DFT results

## hexagonal boron nitride, vacancy–O defect pair (V_B–O_N), at the measured lattice, charge 0, spin 1, about C2v symmetry, nucleus: B with 3 N at 1.40 to 1.45 Å, 1.4 Å from the atom with the most spin, mean of 2 alike
PBEsol on HSE06 geometries results
a_iso(¹¹B): -4.97 MHz
¹¹B anisotropic hyperfine constant b (A∥ = a + 2b): 3.35 MHz
nuclear quadrupole coupling constant of ¹¹B: 3.19 MHz
N↑ − N↓ in the atom's Voronoi cell: 0.011 electrons